Computed values

formula  system  method  remark  result
Cl-terminated Si(001)-(2×1)  neutral Sb atom on Si's site, slab model with a 2.36 nm² lateral cell  RPBE//r2SCAN+rVV10  r2SCAN+rVV10 missed its lab check  segregation energy from the ninth atomic layer to the top atomic layer (negative if favourable) 0.16 eV; segregation energy from the ninth atomic layer to the second atomic layer (negative if favourable) -0.03 eV; segregation energy from the ninth atomic layer to the third atomic layer (between the dimer rows) (negative if favourable) -0.04 eV; segregation energy from the ninth atomic layer to the third atomic layer (under a dimer row) (negative if favourable) 0.08 eV; segregation energy from the ninth atomic layer to the fourth atomic layer (between the dimer rows) (negative if favourable) -0.09 eV; segregation energy from the ninth atomic layer to the fourth atomic layer (under a dimer row) (negative if favourable) 0.09 eV
clean Si(001)-(2×1) under −1.5% biaxial strain  neutral In atom on Si's site, slab model with a 2.29 nm² lateral cell  rev-vdW-DF2//r2SCAN+rVV10  r2SCAN+rVV10 missed its lab check; may include the trapping of the dopant's carrier  segregation energy from the ninth atomic layer to the top atomic layer (negative if favourable) -1.35 eV; segregation energy from the ninth atomic layer to the second atomic layer (negative if favourable) -0.84 eV; segregation energy from the ninth atomic layer to the third atomic layer (between the dimer rows) (negative if favourable) -0.53 eV; segregation energy from the ninth atomic layer to the third atomic layer (under a dimer row) (negative if favourable) -0.82 eV; segregation energy from the ninth atomic layer to the fourth atomic layer (between the dimer rows) (negative if favourable) -0.35 eV; segregation energy from the ninth atomic layer to the sixth atomic layer (negative if favourable) -0.07 eV
adsorbate-free Si(001)-(2×1)  neutral Ge atom on Si's site, slab model with a 2.36 nm² lateral cell  rev-vdW-DF2//r2SCAN+rVV10  r2SCAN+rVV10 missed its lab check  segregation energy from the ninth atomic layer to the top atomic layer (negative if favourable) -0.41 eV; segregation energy from the ninth atomic layer to the second atomic layer (negative if favourable) -0.05 eV; segregation energy from the ninth atomic layer to the third atomic layer (between the dimer rows) (negative if favourable) -0.05 eV; segregation energy from the ninth atomic layer to the third atomic layer (under a dimer row) (negative if favourable) 0.02 eV; segregation energy from the ninth atomic layer to the fourth atomic layer (between the dimer rows) (negative if favourable) -0.04 eV; segregation energy from the ninth atomic layer to the fourth atomic layer (under a dimer row) (negative if favourable) 0.02 eV
clean Si(001)-2×1, strained by −1.5% in its plane  neutral Sn atom on Si's site, 2.29 nm² cell  rev-vdW-DF2//r2SCAN+rVV10  r2SCAN+rVV10 missed its lab check  segregation energy from the ninth atomic layer to the top atomic layer (negative if favourable) -1.16 eV; segregation energy from the ninth atomic layer to the second atomic layer (negative if favourable) -0.36 eV; segregation energy from the ninth atomic layer to the third atomic layer (between the dimer rows) (negative if favourable) -0.32 eV; segregation energy from the ninth atomic layer to the third atomic layer (under a dimer row) (negative if favourable) -0.20 eV; segregation energy from the ninth atomic layer to the fourth atomic layer (between the dimer rows) (negative if favourable) -0.24 eV; segregation energy from the ninth atomic layer to the fourth atomic layer (under a dimer row) (negative if favourable) 0.08 eV
Cl-terminated Ge(001)-(2×1)  neutral Sn atom on Ge's site, slab model with a 1.28 nm² lateral cell  rev-vdW-DF2//r2SCAN+rVV10  r2SCAN+rVV10 missed its lab check  segregation energy from the ninth atomic layer to the top atomic layer (negative if favourable) -0.25 eV; segregation energy from the ninth atomic layer to the second atomic layer (negative if favourable) -0.03 eV; segregation energy from the ninth atomic layer to the third atomic layer (between the dimer rows) (negative if favourable) -0.14 eV; segregation energy from the ninth atomic layer to the third atomic layer (under a dimer row) (negative if favourable) 0.03 eV; segregation energy from the ninth atomic layer to the fourth atomic layer (between the dimer rows) (negative if favourable) -0.10 eV; segregation energy from the ninth atomic layer to the fourth atomic layer (under a dimer row) (negative if favourable) 0.07 eV
adsorbate-free Si(001)-(2×1)  neutral Pb atom on Si's site, slab model with a 2.36 nm² lateral cell  rev-vdW-DF2//r2SCAN+rVV10  r2SCAN+rVV10 missed its lab check  segregation energy from the ninth atomic layer to the top atomic layer (negative if favourable) -1.83 eV; segregation energy from the ninth atomic layer to the second atomic layer (negative if favourable) -0.59 eV; segregation energy from the ninth atomic layer to the third atomic layer (between the dimer rows) (negative if favourable) -0.43 eV; segregation energy from the ninth atomic layer to the third atomic layer (under a dimer row) (negative if favourable) -0.28 eV; segregation energy from the ninth atomic layer to the fourth atomic layer (between the dimer rows) (negative if favourable) -0.32 eV; segregation energy from the ninth atomic layer to the fourth atomic layer (under a dimer row) (negative if favourable) 0.05 eV
hydrogen-terminated Si(001)-2×1 surface, in-plane strain +3.0% (positive = tensile)  neutral As atom on Si's site, slab model with a 2.51 nm² lateral cell  HSE06-D3(BJ)//r2SCAN+rVV10  r2SCAN+rVV10 missed its lab check; its electronic state is in doubt  segregation energy from the ninth atomic layer to the top atomic layer (negative if favourable) 0.25 eV; segregation energy from the ninth atomic layer to the second atomic layer (negative if favourable) -0.04 eV; segregation energy from the ninth atomic layer to the third atomic layer (between the dimer rows) (negative if favourable) 0.16 eV; segregation energy from the ninth atomic layer to the third atomic layer (under a dimer row) (negative if favourable) -0.12 eV; segregation energy from the ninth atomic layer to the fourth atomic layer (between the dimer rows) (negative if favourable) 0.08 eV; segregation energy from the ninth atomic layer to the fourth atomic layer (under a dimer row) (negative if favourable) -0.06 eV
hydrogen-terminated Si(001)-2×1 surface, in-plane strain −3.0% (positive = tensile)  neutral C atom on Si's site, slab model with a 2.22 nm² lateral cell  RPBE//r2SCAN+rVV10  r2SCAN+rVV10 missed its lab check  segregation energy from the ninth atomic layer to the top atomic layer (negative if favourable) -0.77 eV; segregation energy from the ninth atomic layer to the second atomic layer (negative if favourable) -0.54 eV; segregation energy from the ninth atomic layer to the third atomic layer (between the dimer rows) (negative if favourable) 0.28 eV; segregation energy from the ninth atomic layer to the third atomic layer (under a dimer row) (negative if favourable) -0.53 eV; segregation energy from the ninth atomic layer to the fourth atomic layer (between the dimer rows) (negative if favourable) 0.21 eV; segregation energy from the ninth atomic layer to the fourth atomic layer (under a dimer row) (negative if favourable) -0.40 eV
hydrogen-terminated Si(001)-2×1 surface, in-plane strain +3.0% (positive = tensile)  neutral P atom on Si's site, slab model with a 2.51 nm² lateral cell  RPBE//r2SCAN+rVV10  r2SCAN+rVV10 missed its lab check  segregation energy from the ninth atomic layer to the top atomic layer (negative if favourable) -0.03 eV; segregation energy from the ninth atomic layer to the second atomic layer (negative if favourable) -0.13 eV; segregation energy from the ninth atomic layer to the third atomic layer (between the dimer rows) (negative if favourable) 0.21 eV; segregation energy from the ninth atomic layer to the third atomic layer (under a dimer row) (negative if favourable) -0.26 eV; segregation energy from the ninth atomic layer to the fourth atomic layer (between the dimer rows) (negative if favourable) 0.12 eV; segregation energy from the ninth atomic layer to the fourth atomic layer (under a dimer row) (negative if favourable) -0.17 eV
clean Ge(001)-2×1  neutral In atom on Ge's site, 1.28 nm² cell  RPBE//r2SCAN+rVV10  r2SCAN+rVV10 missed its lab check  segregation energy from the ninth atomic layer to the top atomic layer (negative if favourable) -0.96 eV; segregation energy from the ninth atomic layer to the second atomic layer (negative if favourable) -0.34 eV; segregation energy from the ninth atomic layer to the third atomic layer (between the dimer rows) (negative if favourable) -0.37 eV; segregation energy from the ninth atomic layer to the fourth atomic layer (between the dimer rows) (negative if favourable) -0.20 eV; segregation energy from the ninth atomic layer to the fourth atomic layer (under a dimer row) (negative if favourable) -0.06 eV; segregation energy from the ninth atomic layer to the sixth atomic layer (negative if favourable) -0.05 eV